crystal & system & functional & remark & surface stress component parallel to the 5.11 Å lattice vector (positive = tensile) [N/m] & surface stress σ$_s$ perpendicular to the 5.11 Å cell vector (negative if compressive) [N/m] & magnitude of the shear component of the surface stress along the 5.11 Å axis [N/m] \\
\hline
a free-standing (010) film of 6 cation layers cut from monoclinic (P21/c) Hf0.5Zr0.5O2 & Hf and Zr in alternate planes, with 1 × (O replaced by 2 Cl) on each face per 27 Å² cell & r2SCAN+rVV10 & not checked against measurements & -2.90 & -2.01 & 0.30 \\